Simulation summary

Within PBEsol ΔSCF on r2SCAN+rVV10 geometries, a surface Co atom (bonded to 4 Si, and to N of the adsorbate; 0.7 Å above the adsorbate-free surface's top heavy atom) beside reacted N2O (split into N2 (on Co) and O (on Si)) on (111)-oriented CoSi2 with a bare surface ending in the atomic planes Si, Co, Si (θ = 0.91 nm⁻²) (remark: its lab check passed, but had no case like this; its calibration, in a metal, may not carry over; other products may be lower) is found to have an EB(Co 2p3/2) (EF = 0, calibrated to one experimental line) of 778.28 eV.